First-principles data

We ran DFT-PBE on monoclinic InAlGa2S6 (Cm, no. 8) and found that its average distance from the S site to its first coordination shell is 2.408 Å. We ran DFT-PBEsol on Ni3Cd3S4 (Pm) and found that its average distance from the S site to its first coordination shell is 2.652 Å. We ran DFT-PBEsol on monoclinic SnSiS4 (C2, no. 5) and found that its average distance from the S site to its first coordination shell is 2.194 Å. When Sc2GaAlS6 (Cm) is calculated with DFT-r2SCAN, the average distance from the S site to its first coordination shell is 2.439 Å.